Simulation summary

When CaCuPdF6 (space group P42nm) is calculated with r²SCAN, the formation energy from the elements is -2.44 eV/atom. When WBa3N3 (space group #176) is calculated with r2SCAN+rVV10, the formation energy from the elements is -0.98 eV/atom. We ran r²SCAN on BaPd4Si4 (space group I4/m) and found that its formation energy from the elements is -0.66 eV/atom. When ZnAuAg2 (space group #123) is calculated with r²SCAN, the formation energy from the elements is -0.09 eV/atom.